DFT results

ThSe2 [Fm-3m] by DFT (r2SCAN) -> magnetic moment per atom 0.00 μB per atom
Nb3GeC [Cmcm, No. 63] by DFT (r2SCAN) -> magnetic moment per atom 0.00 μB per atom
InTl2KF6 [Fm-3m, No. 225] by hybrid DFT (HSE06) -> magnetic moment per atom 0.00 μB per atom
Sn2LaKO6 [Pmn21, No. 31] by DFT (r2SCAN) -> magnetic moment per atom 0.00 μB per atom
RhCa2H7 [Fm-3m, No. 225] by DFT (r2SCAN) -> magnetic moment per atom 0.00 μB per atom
Ti2InNaO6 [Pmc21, No. 26] by hybrid DFT (HSE06) -> magnetic moment per atom 0.00 μB per atom
PdK2Br2F2 [Cmmm, No. 65] by DFT (r2SCAN) -> magnetic moment per atom 0.00 μB per atom
CsHg2ScCl6 [I-4m2] by r2SCAN+rVV10 -> magnetic moment per atom 0.00 μB per atom
AlTc3Th2 [P63/mmc, No. 194] by DFT (r2SCAN) -> magnetic moment per atom 0.00 μB per atom
CaSbS2Br [Pnma] by r2SCAN+rVV10 -> magnetic moment per atom 0.00 μB per atom
HfAs [P63/mmc, No. 194] by DFT-PBEsol -> magnetic moment per atom 0.00 μB per atom
In2Y5As [Amm2, No. 38] by DFT (r2SCAN) -> magnetic moment per atom 0.00 μB per atom
β-MgMoO4 [C2/m] by r2SCAN+rVV10 -> magnetic moment per atom 0.00 μB per atom
Ca2Ag2Sn2Te5 [P3m1] by DFT (r2SCAN) -> magnetic moment per atom 0.00 μB per atom
WTaSe [P4/nmm, No. 129] by DFT (r2SCAN) -> magnetic moment per atom 0.00 μB per atom
RbSbO3 [Pm-3m] by hybrid DFT (HSE06) -> magnetic moment per atom 0.00 μB per atom